DFT results

At the r2SCAN on HSE06 geometries level, the (Li_Al–C_N) defect complex in wurtzite AlN (charge 0, spin 1/2, about Cs symmetry, nucleus: N with 4 Al at 1.86 to 1.88 Å, 2.79 Å from the atom with the most spin, mean of 2 alike) (remark: this charge is never the stable one) shows a ¹⁴N NQCC of 0.52 MHz and a Voronoi spin population of the atom of 0.028 electrons. At the PBEsol on HSE06 geometries level, the (H_i–N_B) defect complex in hexagonal BN (at the measured lattice, charge 0, spin 1/2, about Cs symmetry, nucleus: N with 1 H at 1.00 Å and 2 B at 1.42 Å, 2.41 Å from the atom with the most spin) (remark: the sign means little, as η is near 1) shows a ¹⁴N NQCC of 1.56 MHz. At the r2SCAN on HSE06 geometries level, Ca on Ga's site next to Fe on Ga's site in wurtzite GaN (P63mc) (charge +1, spin 5/2, about Cs symmetry, nucleus: N with 3 Ga at 1.97 Å and 1 Ca at 2.31 Å, 5.3 Å from the atom with the most spin) (remark: the ground state is unsure) shows a ¹⁴N NQCC of 2.43 MHz and a Voronoi spin population of the atom of 0.593 electrons. According to r2SCAN on HSE06 geometries, the (Si_N–Hf_Si) defect complex in β-Si3N4 (charge -2, spin 1/2, on the N site with 3 Si at a mean 1.74 Å, about C1 symmetry, nucleus: N with 3 Si at 1.74 to 1.75 Å, 2.79 Å from the atom with the most spin) has a ¹⁴N NQCC of -2.35 MHz and a Voronoi spin population of the atom of 0.049 electrons.